compound, system, theory, remark, specific resistance of the spin-up channel [fΩ m²], specific resistance for spin-down electrons [fΩ m²]
Mn substituting for Ru at the Σ5 (310)[001] symmetric tilt grain boundary in CsCl-type RuAl, 3.55 solute atoms per nm², PBEsol + Landauer transport, the same calculation in r2SCAN missed its lab check on pure metals' clean boundaries; what a magnetic solute adds depends strongly on the functional; may not be converged, 4.25, 4.56
cobalt replacing silicon at a (112)[1-10] symmetrical tilt boundary in C11b MoSi2, 1.22 solute atoms/nm², LDA + Landauer transport, "the same calculation in r2SCAN missed its lab check on pure metals' clean boundaries; what a magnetic solute adds depends strongly on the functional; the functionals differ on the solute's moment; may not be converged; sensitive to the cell, as the crystal has few channels; its magnetic state is unsure", 87.4, 61.0
MnP-type NiSi(010) / 4 atomic planes of hcp Ti(0001) / bcc W(110) junction, "layers named in order from the bottom, domain matching 3:12:13 in surface cells, strain within 2.9%, close-packed rows offset in azimuth by 13° then 0° relative to the preceding layer", LDA + Landauer transport, the same calculation in r2SCAN missed its lab check on sharp joins of pure metals; an idealized interface; its magnetic state is unsure, 8.28, 8.28
fcc Cu Σ5 (210)[001] symmetric tilt grain boundary with Mn segregant, "sitting substitutionally on Cu positions, solute excess counted as 7.0 solute atoms per nm²", LDA + Landauer transport, the same calculation in r2SCAN missed its lab check on pure metals' clean boundaries; what a magnetic solute adds depends strongly on the functional; may not be converged, 0.435, 1.10
fcc Rh Σ5 (210)[001] symmetric tilt grain boundary with Ni segregant, "sitting substitutionally on Rh positions, solute excess counted as 3.1 solute atoms per nm²", PBEsol + Landauer transport, the same calculation in r2SCAN missed its lab check on pure metals' clean boundaries; what a magnetic solute adds depends strongly on the functional; the functionals differ on the solute's moment; may not be converged; its magnetic state is unsure, 0.831, 0.831
Mn solutes at the symmetric Σ3 (111)[1-10] tilt boundary in bcc Mo, "sitting substitutionally on Mo positions, solute excess counted as 1.45 solute atoms per nm²", r2SCAN + Landauer transport, this method missed its lab check on pure metals' clean boundaries; what a magnetic solute adds depends strongly on the functional; the functionals differ on the solute's moment; may not be converged, 1.59, 1.59
fcc Ir Σ5 (210)[001] symmetric tilt grain boundary with Co segregant, "sitting substitutionally on Ir positions, solute excess counted as 1.21 solute atoms per nm²", PBEsol + Landauer transport, the same calculation in r2SCAN missed its lab check on pure metals' clean boundaries; what a magnetic solute adds depends strongly on the functional; may not be converged, 1.00, 0.942
bcc Mo(110)/melt-quenched Mo2O5/bcc Mo(110) junction with a Mo2O5 thickness of about 7 Å, "lowest-energy structure of 3 small-cell samples, stack written from bottom to top, close-packed directions parallel", LDA + Landauer transport, the same calculation in r2SCAN missed its lab check on sharp joins of pure metals; a learned potential made the glass; the film has reacted with the leads; its magnetic state is unsure, 9.99, 9.99